| formula | space group | case | functional | result | observed |
|---|---|---|---|---|---|
| SnPbZrTiO6 | Pmm2 | - | DFT-PBEsol | a-axis length 5.586 Å; b 5.597 Å; c lattice constant 4.331 Å; ρ 6.879 g/cc; mean nearest-neighbor separation 2.013 Å | - |
| SnGeSi | P3m1 | -1.2% uniaxial strain along [0001] | DFT-r2SCAN | a-axis length 4.181 Å; c lattice constant 10.12 Å; ρ 4.754 g/cc; mean nearest-neighbor separation 2.519 Å; shortest Ge–X distance (X in the first shell) 2.443 Å; distance from germanium to the furthest atom in its first coordination sphere 2.589 Å | - |
| Cu2CoCrO4 | C2/m | - | PBE+U | a-axis length 21.02 Å; b 2.911 Å; c lattice constant 5.489 Å; cell angle beta (conventional cell) 99.40 deg | - |
| WTiO4 | Imm2 | +2.4% biaxial strain in the (001) plane | DFT-PBEsol | a-axis length 4.093 Å; b 6.702 Å; c lattice constant 7.001 Å; ρ 5.113 g/cc; mean nearest-neighbor separation 1.868 Å; shortest W–X distance (X in the first shell) 1.831 Å | - |
| Cd8SSe4Te3 | P3m1 | - | DFT-PBE | a-axis length 4.473 Å; c lattice constant 29.25 Å; ρ 5.342 g/cc; mean nearest-neighbor separation 2.707 Å | - |
| trigonal lithium niobate | - | +1% uniaxial strain along [11-20] | DFT-PBEsol | a-axis length 5.137 Å; c lattice constant 13.78 Å; ρ 4.647 g/cc; mean nearest-neighbor separation 1.918 Å; shortest Nb–X distance (X in the first shell) 1.880 Å; distance from niobium to the furthest atom in its first coordination sphere 2.124 Å | unstrained LiNbO3 (R3c): density = 4.63 g/cm³ (single crystal); unstrained LiNbO3 (ferroelectric, R3c): a = 5.15, c = 13.863 Å (single crystal, 298 K) |
| Sc2Nb2CN3 | R-3m | -1% biaxial strain in the (0001) plane | DFT-PBEsol | a-axis length 3.121 Å; c lattice constant 31.04 Å; ρ 6.275 g/cc; mean nearest-neighbor separation 2.192 Å; shortest Nb–X distance (X in the first shell) 2.164 Å; distance from niobium to the furthest atom in its first coordination sphere 2.189 Å | - |
| CaPbF4 | P4/nmm | - | PBE+D3(BJ) | a-axis length 4.446 Å; c lattice constant 9.664 Å; ρ 5.621 g/cc; mean nearest-neighbor separation 2.291 Å | - |
| 19H-silicon carbide | - | +3% uniaxial strain along [0001] | DFT-PBEsol | a-axis length 3.073 Å; c lattice constant 49.31 Å; ρ 3.138 g/cc; mean nearest-neighbor separation 1.893 Å; shortest C–X distance (X in the first shell) 1.892 Å; distance from carbon to the furthest atom in its first coordination sphere 1.939 Å | unstrained SiC (alpha, wurtzite, P63mc): density = 3.21 g/cm³ (300 K); unstrained SiC (α, 19-layer, P3m1): a = 3.073, c = 47.75 Å |
| ilmenite-type magnesium titanate | - | at 2.5 GPa | DFT-PBEsol | a-axis length 5.031 Å; c lattice constant 13.77 Å; ρ 3.968 g/cc; mean nearest-neighbor separation 1.895 Å; shortest Ti–X distance (X in the first shell) 1.861 Å; distance from titanium to the furthest atom in its first coordination sphere 2.086 Å | MgTiO3 (geikielite, rhombohedral, R-3) at ambient pressure: density = 3.896 g/cm³ (X-ray); MgTiO3 (ilmenite, R-3) at ambient pressure: a = 5.055, c = 13.899 Å |
| Gd5Fe4Ni2In11 | Cmmm | - | PBE+U | a-axis length 14.66 Å; b 14.67 Å; c lattice constant 4.396 Å | - |
| YGaAl4N6 | Cm | +1% biaxial strain in the (001) plane | DFT-PBE | a-axis length 17.24 Å; b 3.278 Å; c lattice constant 5.139 Å; ρ 4.010 g/cc; mean nearest-neighbor separation 1.933 Å; shortest Y–X distance (X in the first shell) 2.150 Å | - |